DFT results

Formula; Space group; Theory; ΔEf [eV per atom]
ordered Al0.25In0.375Ga0.375N; P3m1; PBEsol; -0.5
Zn2Si; R-3m; HSE06; 0.3
AlRhZrMg; F-43m; r2SCAN; -0.6
BaAlIn3; I4mm; PET-OMAD-S (machine-learned potential); -0.3
MoNi3; Pmmn; HSE06; 0.1
GePb4C; Cm; r2SCAN; 0.5
TlNaS; P3m1; PBEsol; -0.6
Hg6CdTe7; R3m; r2SCAN; -0.2